Calculated properties

[r2SCAN molecular dynamics] p(2×2)-reconstructed Si(100) slab (initially adsorbate-free, tilted dimers) with HBr added at an areal density of 6.8 nm⁻², recoil ejection of H from the surface, outward normal impulse on the hydrogen atom, bound to 1 surface silicon atom and recessed 1.61 Å from the highest atom, 1.18 nm² simulation cell at 0 K (remark: this method missed its lab check on differences between elements' cohesive energies; from the kinematics of one elastic head-on hit from behind, so not a sputtering threshold): kinematic minimum of the He ion energy for producing the threshold recoil = 6.15 eV, kinematic minimum of the Ne ion energy for producing the threshold recoil = 21.8 eV, kinematic minimum of the Ar ion energy for producing the threshold recoil = 41.1 eV, kinematic minimum of the Kr ion energy for producing the threshold recoil = 84.1 eV, kinematic minimum of the Xe ion energy for producing the threshold recoil = 131 eV, incident e⁻ energy at the onset of ejection by direct momentum transfer = 1.81 keV
[r2SCAN molecular dynamics] Cl-covered monoclinic HfO₂(1̄11) with 2.3 terminal (on-top) and 6.9 bridging Cl per nm², recoil ejection of Cl from the surface, Cl recoil perpendicular to and away from the surface, site 0.47 Å below the outermost atom, 3 Cl–Hf surface bonds, cell area 1.31 nm², 0 K (remark: not checked against measurements; the fragment may still share charge with the slab where its flight was stopped; from the kinematics of one elastic head-on hit from behind, so not a sputtering threshold): kinematic minimum of the He ion energy for producing the threshold recoil = 16.0 eV, kinematic minimum of the Ne ion energy for producing the threshold recoil = 6.32 eV, kinematic minimum of the Ar ion energy for producing the threshold recoil = 5.86 eV, kinematic minimum of the Kr ion energy for producing the threshold recoil = 6.99 eV, kinematic minimum of the Xe ion energy for producing the threshold recoil = 8.72 eV, incident e⁻ energy at the onset of ejection by direct momentum transfer = 87.0 keV
[r2SCAN molecular dynamics] α-Al₂O₃(0001) (initially bare) modified by replacing O with 2 F, 0.7 nm⁻², recoil ejection of F from the surface, F recoil perpendicular to and away from the surface, site 2.33 Å below the outermost atom, 3 F–Al surface bonds, cell area 1.37 nm², 0 K (remark: not checked against measurements; from the kinematics of one elastic head-on hit from behind, so not a sputtering threshold): kinematic minimum of the He ion energy for producing the threshold recoil = 25.5 eV, kinematic minimum of the Ne ion energy for producing the threshold recoil = 14.7 eV, kinematic minimum of the Ar ion energy for producing the threshold recoil = 16.8 eV, kinematic minimum of the Kr ion energy for producing the threshold recoil = 24.3 eV, kinematic minimum of the Xe ion energy for producing the threshold recoil = 33.2 eV, incident e⁻ energy at the onset of ejection by direct momentum transfer = 114 keV
[r2SCAN molecular dynamics] initially bare cubic TaN(100), then modified (N replaced by 3 F: 1.3 per nm²), recoil ejection of F from the surface, kick along the outward normal to the F atom, which has 1 F-Ta bond to the surface and is outermost, 0.77 nm² cell at 0 K (remark: not checked against measurements; the fragment may still share charge with the slab where its flight was stopped; from the kinematics of one elastic head-on hit from behind, so not a sputtering threshold): kinematic minimum of the He ion energy for producing the threshold recoil = 10.6 eV, kinematic minimum of the Ne ion energy for producing the threshold recoil = 6.11 eV, kinematic minimum of the Ar ion energy for producing the threshold recoil = 6.98 eV, kinematic minimum of the Kr ion energy for producing the threshold recoil = 10.1 eV, kinematic minimum of the Xe ion energy for producing the threshold recoil = 13.8 eV, incident e⁻ energy at the onset of ejection by direct momentum transfer = 50.3 keV
[r2SCAN molecular dynamics] monolayer of MoS2, then modified (S replaced by 2 O: 5.7 per nm²), recoil ejection of Mo from the surface, kick along the outward normal to the Mo atom, which has 3 Mo-S and 3 Mo-O bonds to the surface and lies 3.67 Å below the highest atom, 1.40 nm² cell at 0 K (remark: not checked against measurements; it probably has to squeeze past another atom; from the kinematics of one elastic head-on hit from behind, so not a sputtering threshold): kinematic minimum of the He ion energy for producing the threshold recoil = 104 eV, kinematic minimum of the Ne ion energy for producing the threshold recoil = 27.8 eV, kinematic minimum of the Ar ion energy for producing the threshold recoil = 19.2 eV, kinematic minimum of the Kr ion energy for producing the threshold recoil = 16.0 eV, kinematic minimum of the Xe ion energy for producing the threshold recoil = 16.3 eV, incident e⁻ energy at the onset of ejection by direct momentum transfer = 476 keV
[r2SCAN molecular dynamics] (0001) surface of graphite, recoil ejection of C from the surface, kick along the outward normal to the outermost C, 3 C-C bonds to the surface, 1.30 nm² cell at 0 K (remark: this method missed its lab check on differences between elements' cohesive energies; from the kinematics of one elastic head-on hit from behind, so not a sputtering threshold): kinematic minimum of the He ion energy for producing the threshold recoil = 28.5 eV, kinematic minimum of the Ne ion energy for producing the threshold recoil = 22.8 eV, kinematic minimum of the Ar ion energy for producing the threshold recoil = 30.0 eV, kinematic minimum of the Kr ion energy for producing the threshold recoil = 48.7 eV, kinematic minimum of the Xe ion energy for producing the threshold recoil = 69.5 eV, incident e⁻ energy at the onset of ejection by direct momentum transfer = 106 keV